DFT results

In₅Al₂As₇ (space group P1), neutral indium-on-arsenic antisite (InAs) (site 6 of 7), 28-atom supercell; PBEsol; theoretical gap between the highest occupied and lowest unoccupied levels 0.000 eV
LaAlO3 (space group C2/c), (010) surface, 9.8 Å film; HSE06; conduction band minimum below the vacuum level 1.9 eV
TaPd₂ (space group I4/mmm), (001) surface, d_slab = 16.7 Å; HSEsol; electronic density of states near the Fermi level (within about 0.2 eV) 0.357 states/eV per atom
Zn₄SeTeS₂ (space group Cm); Stillinger-Weber (force field); Voigt–Reuss–Hill shear modulus 35.41 GPa; Young's modulus (Voigt–Reuss–Hill average) 93.37 GPa; highest Gamma-point phonon wavenumber of the calculated cell 431.5 cm^-1; mixing enthalpy with respect to Cm Zn₄SeTe₃ and Cm Zn₄SeS₃ 32.54 meV/atom; ν_VRH 0.318; speed of sound (longitudinal, polycrystalline) 5.249 km s⁻¹
TiNb₂Mo (space group F4̄3m), (110) surface, d_slab = 9.1 Å; LDA; theoretical Eg 0.0 eV
Ca₃Zn (space group Cmcm); HSE06; electronic density of states near the Fermi level (within about 0.4 eV) 0.818 states/eV per atom
Ag₃Cu₂ (space group P4/nmm), (101) surface, d_slab = 5.6 Å; AM05; work function 4.3 eV
Hf₃N (space group P6₃22), (112̄0) surface, d_slab = 8.3 Å; PBEsol; E_surf 2.8 J/m²